Crystal; System; Theory; Density of states within about 0.2 eV of the Fermi energy [states/eV per atom]; Fermi velocity averaged over the Fermi surface [10⁵ m/s]; Spin polarisation near the Fermi level [%]; Largest single-site spin moment (m_max) [Bohr magnetons]; Magnetocrystalline anisotropy energy (positive for an easy axis) [meV/atom]; Volumetric magnetocrystalline anisotropy Kmc (positive for easy axis, negative for easy plane) [MJ/m³]
inverse Heusler CoFe2Si; (001) biaxial strain, ε = +3%; LDA; 0.506; 3.436; 1.37; 2.494; -0.013; -0.199